Simulation summary

1. Bi2Si2O7 in C2/m, (010) face: r2SCAN meta-GGA ionization energy 5.7 eV
2. stannite InZn2CuSe4: r²SCANh net moment 0.0 μB/atom
3. InBi3S6 in R3m: HSE06+D3 net moment 0.0 μB/atom
4. Ru2CaBa3O9 in P6_3/mmc, double counting: following, kelvin: 600: r²SCAN+DMFT at 600 K, paramagnetic paramagnet's largest lasting local moment along one axis by DMFT 2.17 μB
5. MgBa2AsP in C2/m: r2SCAN meta-GGA net moment 0.0 μB/atom
6. CuErAs2 in P4/nmm, (102) face: r2SCAN meta-GGA (remark: on (102), nearest to As and Er) barrier to splitting adsorbed H2 in r2SCAN 0.67 eV, barrier to splitting gaseous H2 in r2SCAN 0.483 eV, energy of H2's fragments side by side in r2SCAN -0.14 eV, transition-state energy for splitting H2 in r2SCAN 0.48 eV
7. Sr3AlO in P4/mmm: r2SCAN meta-GGA density 3.68 g/cm³, energy above competing phases 21 meV/atom, cohesive energy 3.64 eV/atom, states at Fermi level 0.38 per eV per atom
8. As2TeSe6 in C2/m: r²SCAN+D4 density 5.68 g/cm³, energy above competing phases 88 meV/atom, states at Fermi level 0.44 per eV per atom
9. Al6Mn6Lu in Imm2: r2SCAN meta-GGA net moment 0.0 μB/atom
10. Sr3Al2O6 in R3: r²SCAN, harmonic lowest optical phonon at Γ (negative if imaginary) by r2SCAN 38 cm⁻¹, highest phonon at Γ without the LO shift by r2SCAN 928 cm⁻¹, lowest phonon among the waves that double the cell (negative if imaginary) by r2SCAN -23 cm⁻¹, most imaginary phonon (negative, or 0 if there is none) by r2SCAN -23 cm⁻¹, top of the phonon spectrum by r2SCAN 947 cm⁻¹
11. Bi2WO4(TeO3)2 in C2/c, neutral Te vacancy, Te-rich: r²SCAN+rVV10 defect formation energy 6.1 eV
12. copper(II) metavanadate in P-1, (101) face: r2SCAN meta-GGA surface energy 0.4 J/m2
13. V2GeN in P6_3/mmc, neutral Ge vacancy: r2SCAN meta-GGA change of the net moment by a vacancy 0.97 μB
14. FeZrSi in Pnma: r²SCAN+rVV10 largest atomic moment 2.32 μB, magnetisation 0.51 T, size of the spin polarisation at Fermi level 50 %
15. ordered In0.75Al0.25P in P-43m, Cd-for-In substitution: the study of a defect (r²SCAN, against HSE06's band edges) defect's formation energy in mid-gap, under the growth that favours it 0.32 eV
16. alpha-platinic oxide in P-3m1, Sb-for-Pt substitution: the study of a defect (r²SCAN+rVV10, against HSE06's band edges, with one trapped carrier's self-interaction removed) defect's formation energy in mid-gap, under the growth that favours it 0.48 eV